{"compound": "monoclinic Al7GaN8", "space_group": "Cm", "system": "Mo_{Ga}, ordered alloy", "method": "DD-RSH-CAM", "q_max (stable charge states) [e]": 3, "lower end of the stable charge-state range [e]": -2}
{"compound": "β-Si3N4(0001) surface with 6.0 NH2 and 6.0 NH groups per nm²", "system": "C atom (in C5H13O2Si; bonded to 3 H and O; 2.1 Å above the adsorbate-free surface's top heavy atom) of the adsorbed product of the step N-H* + Si(nPr)(OMe)3 → N-Si(nPr)(OMe)2* + MeOH, adsorption density 0.67 nm⁻²", "method": "PBEsol ΔSCF on r²SCAN+rVV10 geometries", "remark": "not checked against measurements; the product may have lower forms", "core-level C 1s binding-energy shift (relative to C bonded to 3 H and O in gaseous Si(nPr)(OMe)3) [eV]": -1.71}
{"compound": "the second intermediate in the aqueous cleavage of the Si-Si bond of Si(SiH3)2(OH)-SiH3 (a cluster model of silicon) by F⁻", "system": "no further explicit waters, etchant at 1 mol/L, associative path; at this point: with the bond broken and a new group on the center", "method": "B3LYP-D4/C-PCM", "d(Si–Si) for the bond to the leaving group [angstrom]": 4.036, "Si–F bond distance (new bond) [angstrom]": 1.649, "∠(new bond, bond to LG) [deg]": 102}
{"compound": "sapphire (alumina)", "system": "H_{i}–V_{Al} center, charge -2, C1 symmetry, local vibrational mode: the 2nd highest of 3, a bend or wag of H across its bond to O", "method": "r2SCAN meta-GGA", "harmonic frequency [1/cm]": 1071, "harmonic vibrational frequency with ¹⁸O substituted for ¹⁶O at an O site 0.99 Å from the defect H atom [1/cm]": 1066}
{"compound": "CoSi2", "space_group": "Fm-3m", "system": "Co-Si divacancy", "method": "r2SCAN meta-GGA", "remark": "this method missed its lab check on diffusion in compounds", "effective E_f of the defect in stoichiometric material at 300 °C [eV]": 3.04}
{"compound": "a-InGaZnO (In:Ga:Zn = 3:1:1)", "system": "O atom (bonded to 2 In, 1 Ga and 1 Zn at 1.87 to 2.54 Å), sample 3, generated by quenching, no defect introduced", "method": "r2SCAN meta-GGA", "remark": "such values missed their lab check; a learned potential made the glass", "¹⁷O quadrupolar coupling constant C_Q [MHz]": -2.64, "asymmetry ηQ of the quadrupole coupling tensor": 0.70}
{"compound": "m-zirconia", "system": "V_{O}, charge +1, spin 1/2, on the O site with 3 Zr at a mean 2.09 Å, about C1 symmetry, nucleus: Zr with 6 O at 2.05 to 2.17 Å, 4.15 Å from the atom with the most spin", "method": "HSE06 hybrid DFT", "atomic spin population (Voronoi partitioning) [electrons]": 0.177, "s-orbital spin population in the atom's PAW sphere [electrons]": 0.014, "l = 1 component of the spin population in the atom's PAW sphere [electrons]": 0.005, "integrated d spin density inside the atomic PAW sphere [electrons]": 0.052, "f-orbital spin population in the atom's PAW sphere [electrons]": 0.001}
{"compound": "gas-phase dissociative ionization e⁻ + HfBr(NMe2)2 → HfBr(NMe2)⁺ + NMe2 + 2 e⁻", "method": "r²SCAN-D4//ωB97X-D3(BJ)", "remark": "not checked against measurements", "reaction threshold energy from thermochemistry at 0 K [eV]": 10.29}